Computed values

According to DFT (r2SCAN), Sc6O in P-31m, no. 162 (under 2 GPa) has an a-axis lattice constant of 5.654 angstrom, a lattice parameter c of 5.168 angstrom, a crystallographic density Dx of 3.316 g/cm3, a mean NN distance of 2.227 angstrom, a smallest first-neighbour distance of scandium of 2.227 angstrom and a maximum first-shell bond length around scandium of 2.227 angstrom.

At the DFT (r2SCAN) level, CsTlCu2Br3Cl in P1 (+1.2% biaxial strain in the (001) plane) shows a lowest zone-center optical phonon frequency (negative if imaginary) of 19.70 cm⁻¹, a mean electronic dielectric constant ε∞ of 3.386 and a static refractive index n(0) averaged over directions of 1.840.

According to HSE06+D3, BaSeSO6 in R3, no. 146 has a theoretical Eg of 5.50 eV.

At the LAK level, Ta3Mo2Co in P4/mmm shows a DOS within ~0.2 eV of EF of 0.731 states/eV per atom.

At the DFT (PBEsol) level, Li2Zn2AsP in Cm, no. 8 (under uniaxial strain of +2.4% in the [100] direction, other dimensions fixed) shows a theoretical smallest valence-to-conduction band gap at the same k-point of 0.939 eV.

At the DFT (PBEsol) level, fergusonite LaNbO4 in C2/c shows a static dielectric constant of 23.9. As measured, LaNbO4 (C2/c) has a static permittivity of 19.3 (ceramic, at microwave frequency).

According to GFN1-xTB (tight binding), SiGe in R-3m, no. 166 ((11-20)-plane biaxial strain: +3%) has a lowest zone-center optical phonon frequency (negative if imaginary) of 50.57 cm⁻¹.

According to DFT (r2SCAN), KAgTe in P-6m2, no. 187 has a theoretical smallest valence-to-conduction band gap at the same k-point of 0.878 eV.

At the MACE-MPA-0 (machine-learned potential) level, MgZnO2 in P3m1, no. 156 (uniaxially strained by +3% along [0001]) shows an atomic volume of 12.4 A^3/atom.

At the SOGGA level, FeSeS in Pmn2_1, no. 31 shows a lowest zone-center optical phonon frequency (negative if imaginary) of 164.6 cm⁻¹.

At the HSE06+D3(BJ) level, Sc2CH2 in P-3m1, no. 164 shows a DOS within ~0.2 eV of EF of 0.083 states/eV per atom, a GH of 101.0 GPa, a VRH-averaged elastic modulus E of 241.9 GPa, an elastic constant C11 of 289.4 GPa, an elastic constant C12 of 66.00 GPa and an elastic constant C13 of 63.75 GPa.

According to HSEsol, SrCuGe in I41md has an atomic volume of 22.5 A^3/atom.